DFT results

Compound; Case; Theory; Remark; Result
loss of one Cl atom from adsorbed AlCl3F to the Al/Ir-terminated IrAl(110) surface, leaving AlCl2F* and Cl*; -; optB88-vdW//rev-vdW-DF2; the same calculation in rev-vdW-DF2 missed its lab check; activation barrier relative to the adsorbed reactant 0.59 eV
scission of chain-like *C6 into *CCCCC and *C on the (211) facet of Rh; chain-C6: a chain of bare carbon atoms; RPBE//rev-vdW-DF2; -; activation barrier relative to the adsorbed reactant 1.12 eV
surface reaction Ru(PF3)3_ads → Ru(PF3)2_ads + PF3_ads on RuAl(100), Al termination; -; RPBE//rev-vdW-DF2; the barrier may be too low, as DFT didn't follow the whole path; activation barrier relative to the adsorbed reactant 1.22 eV
the reaction CH2CHCHCH* → CH2CHCCH* + H* on Ru(10-15); -; r²SCAN+rVV10//rev-vdW-DF2; the same calculation in rev-vdW-DF2 missed its lab check; activation barrier relative to the adsorbed reactant 0.40 eV
CH3CH(CH3)CH3(ad) → CH3C(CH3)CH3(ad) + H(ad) on β-Mo2N(001) (Mo/N-terminated); -; r²SCAN+rVV10//rev-vdW-DF2; the same calculation in rev-vdW-DF2 missed its lab check; "activation barrier relative to the adsorbed reactant 0.90 eV; TS energy vs. gas-phase reactant 0.23 eV"
loss of one H atom from adsorbed CH3CNCH3 to the Al/Ni-terminated NiAl(110) surface, leaving CH3NCCH2* and H*; -; rev-vdW-DF2; this method missed its lab check; activation barrier relative to the adsorbed reactant 1.03 eV
reaction MoH2(cyclo[CCHCHCHCH])(Cp)* → MoH2(Cp)* + cyclo[CCHCHCHCH]* on Mo(111); -; optB88-vdW//rev-vdW-DF2; the same calculation in rev-vdW-DF2 missed its lab check; activation barrier relative to the adsorbed reactant 0.47 eV
CH2CH* → CH2* + CH* on the Si-terminated C49-TiSi2(021) surface (a < c < b); -; r²SCAN+rVV10//rev-vdW-DF2; "the same calculation in rev-vdW-DF2 missed its lab check; the barrier may be too low, as DFT didn't follow the whole path"; activation barrier relative to the adsorbed reactant 0.93 eV
the reaction CH3CH2CH* → CH3CH2C* + H* on N/Ti-terminated TiN(100); -; r²SCAN+rVV10//rev-vdW-DF2; the same calculation in rev-vdW-DF2 missed its lab check; activation barrier relative to the adsorbed reactant 0.96 eV
reaction Ta(N(CH3)2)5* → Ta(CH3NCH2)(N(CH3)2)4* + H* on N-terminated ε-TaN(10-11); -; optB88-vdW//rev-vdW-DF2; the same calculation in rev-vdW-DF2 missed its lab check; "activation barrier relative to the adsorbed reactant 0.40 eV; TS energy vs. gas-phase reactant -2.44 eV"
reaction Me-amd* → CH3NC(CH2)NCH3* + H* on Si-terminated IrSi(011) (axes b < a < c); Me-amd: N,N'-dimethylacetamidinate; optB88-vdW//rev-vdW-DF2; the same calculation in rev-vdW-DF2 missed its lab check; activation barrier relative to the adsorbed reactant 1.25 eV
the reaction cod* → cyclo[CH2CH2CHCHCH2CHCHCH]* + H* on Al-terminated θ-CuAl2(001); cod: 1,5-cyclooctadiene; r²SCAN+rVV10//rev-vdW-DF2; the same calculation in rev-vdW-DF2 missed its lab check; "activation barrier relative to the adsorbed reactant 1.43 eV; TS energy vs. gas-phase reactant -0.04 eV"
reaction CO* → C* + O* on Ir(111) precovered with 3.9 CH per nm²; supercell area of 1.03 nm²; optB88-vdW//rev-vdW-DF2; the same calculation in rev-vdW-DF2 missed its lab check on clean surfaces' barriers; "activation barrier relative to the adsorbed reactant 3.52 eV; reverse Ea relative to isolated adsorbed products 1.74 eV; TS energy vs. gas-phase reactant 1.55 eV; ΔETS relative to the clean surface (gas-phase reference for both) 0.46 eV"
surface reaction Al(C2H5)(CH3O)_ads → Al(C2H5)_ads + CH3O_ads on Al3Ta(110), Al termination; -; r²SCAN+rVV10//rev-vdW-DF2; "the same calculation in rev-vdW-DF2 missed its lab check; the saddle has no imaginary mode on a rigid slab; the top lies below the separated reactants or products"; activation barrier relative to the adsorbed reactant 0.62 eV
surface reaction CH3CCH* → CH3CC* + H* on the Ni-terminated δ-Ni2Si(100) surface (axes b < a < c); -; optB88-vdW//rev-vdW-DF2; the same calculation in rev-vdW-DF2 missed its lab check; "activation barrier relative to the adsorbed reactant 1.07 eV; TS energy vs. gas-phase reactant -0.81 eV"
reaction Al(CH3CH(CH3)O)(CH3)2* → Al(CH3CH(CH3)O)(CH3)* + CH3* on Al-terminated γ-TiAl(110); -; optB88-vdW//rev-vdW-DF2; "the same calculation in rev-vdW-DF2 missed its lab check; the top lies below the separated reactants or products"; "activation barrier relative to the adsorbed reactant 0.00 eV; TS energy vs. gas-phase reactant -1.95 eV"
surface reaction CH3N(CH3)CH2CHN(CH3)CH3_ads → CH3N(CH3)CH2CH_ads + N(CH3)2_ads on CoSi2(111), Si termination; -; optB88-vdW//rev-vdW-DF2; the same calculation in rev-vdW-DF2 missed its lab check; activation barrier relative to the adsorbed reactant 0.56 eV
surface reaction Nb(CH3)Cl_ads → NbCl_ads + CH3_ads on NbSi2(10-12), Si termination; -; rev-vdW-DF2; this method missed its lab check; activation barrier relative to the adsorbed reactant 0.57 eV
Al(CH3)2Cl(a) → Al(CH3)2(a) + Cl(a) on the W(110) facet; -; rev-vdW-DF2; "this method missed its lab check; it probably has a faster way to split"; "activation barrier relative to the adsorbed reactant 0.02 eV; TS energy vs. gas-phase reactant -2.06 eV"
Al(CH3)2I* → Al(CH3)I* + CH3* on Cu(111); -; rev-vdW-DF2; this method missed its lab check; "activation barrier relative to the adsorbed reactant 0.65 eV; TS energy vs. gas-phase reactant -0.99 eV"
SiF2CH3* → SiFCH3* + F* on the Si-terminated NiSi2(111) surface; -; optB88-vdW//rev-vdW-DF2; the same calculation in rev-vdW-DF2 missed its lab check; activation barrier relative to the adsorbed reactant 0.99 eV
the reaction AlFI2* → AlI2* + F* on Al/Co-terminated CoAl(110); -; optB88-vdW//rev-vdW-DF2; "the same calculation in rev-vdW-DF2 missed its lab check; an adsorbate has partly split; the barrier may be too low, as DFT didn't follow the whole path"; activation barrier relative to the adsorbed reactant 1.76 eV
reaction Ru(CH2C(CH)CH2)(CO)3* → Ru(CO)3* + CH2C(CH)CH2* on Ru/Si-terminated CsCl-type RuSi(110); -; optB88-vdW//rev-vdW-DF2; the same calculation in rev-vdW-DF2 missed its lab check; activation barrier relative to the adsorbed reactant 1.00 eV
CH3C(C)C(a) → CH2C(C)C(a) + H(a) on the Ni(111) facet; -; rev-vdW-DF2; this method missed its lab check; activation barrier relative to the adsorbed reactant 1.32 eV
Ni(PF3)4_ads → Ni(PF3)3_ads + PF3_ads on the Ni/Si-terminated (111) face of NiSi (areal density of preadsorbed Si = 13.0 nm⁻²); supercell area of 1.54 nm²; rev-vdW-DF2; "this method missed its lab check on clean surfaces' barriers; the surface itself rearranges; the search may have missed a lower arrangement of the layer"; "activation barrier relative to the adsorbed reactant 0.75 eV; reverse Ea relative to isolated adsorbed products 1.21 eV; TS energy vs. gas-phase reactant 0.19 eV"
SiF3N(CH3)2* → SiF2N(CH3)2* + F* on the Si-terminated TaSi2(10-12) surface; -; optB88-vdW//rev-vdW-DF2; "the same calculation in rev-vdW-DF2 missed its lab check; DFT didn't follow the whole path"; "activation barrier relative to the adsorbed reactant 0.62 eV; TS energy vs. gas-phase reactant -0.05 eV"
reaction Rh(Cp)* → Rh(cyclo[CCHCHCHCH])* + H* on Al/Rh-terminated RhAl(110); -; rev-vdW-DF2; this method missed its lab check; activation barrier relative to the adsorbed reactant 1.34 eV
HCN_ads → CN_ads + H_ads on silicon-terminated tetragonal WSi2(112); -; optB88-vdW//rev-vdW-DF2; "the same calculation in rev-vdW-DF2 missed its lab check; the surface itself rearranges"; activation barrier relative to the adsorbed reactant 1.33 eV
bond cleavage in adsorbed SiHCl2 yielding SiHCl* + Cl* on the Mo/Si termination of tetragonal MoSi2(110); -; r²SCAN+rVV10//rev-vdW-DF2; the same calculation in rev-vdW-DF2 missed its lab check; activation barrier relative to the adsorbed reactant 0.10 eV